Simulation summary

GeSe (I4/m); r2SCAN+rVV10; crystal density: 4.504 g/cm3; avg. NN distance rNN: 2.521 Å; lattice parameter a: 11.08 Å; c: 3.644 Å; average nearest-neighbor distance at the 3-coordinate Se site: 2.562 Å [expt.: GeSe (Pnma): density = 5.6 g/cm³]
In2GeTe (I-42d); r2SCAN+rVV10; average volume per atom: 32.3 Å3/atom